Simulation summary

In the lab, CaWO4 (I41/a) shows a shear modulus of 37 GPa and a Young's modulus of 96 GPa. When CaWO4 (P2/c) is calculated with r2SCAN meta-GGA, the shear modulus is 36 GPa and the Young's modulus is 95 GPa.
When Ti3AsS3 (P63/m) is calculated with r2SCAN meta-GGA, the shear modulus is 44 GPa and the Young's modulus is 109 GPa.
We ran r2SCAN meta-GGA on VAlB3 (P-3m1, trigonal) and found that its shear modulus is 105 GPa and its Young's modulus is 260 GPa.
When TiMoGa2Ge2 (F222, orthorhombic) is calculated with r2SCAN meta-GGA, the shear modulus is 96 GPa and the Young's modulus is 235 GPa.
When ZnHfTe (P4/nmm) is calculated with DFT (PBEsol), the shear modulus is 34 GPa and the Young's modulus is 92 GPa.
When FeB3 (P63/mmc, hexagonal) is calculated with r2SCAN meta-GGA, the shear modulus is 183 GPa and the Young's modulus is 423 GPa.
When Mn9Ag2Al5 (P4/mmm, tetragonal) is calculated with r2SCAN meta-GGA, the shear modulus is 58 GPa and the Young's modulus is 137 GPa.
When YIn2Te4 (R-3m, rhombohedral) is calculated with r2SCAN+rVV10, the shear modulus is 6 GPa and the Young's modulus is 16 GPa.
We ran r2SCAN meta-GGA on Zr2NbC3 (Fddd, orthorhombic) and found that its shear modulus is 191 GPa and its Young's modulus is 461 GPa.
When Ca3Pd15Bi2 (P-6m2) is calculated with r2SCAN meta-GGA, the shear modulus is 37 GPa and the Young's modulus is 100 GPa.
When Zr7NbNi8BAs7 (Pm) is calculated with DFT (PBEsol), the shear modulus is 86 GPa and the Young's modulus is 222 GPa.
We ran r2SCAN+U on Mg7Co2O9 (Fm-3m, cubic) and found that its shear modulus is 120 GPa and its Young's modulus is 292 GPa.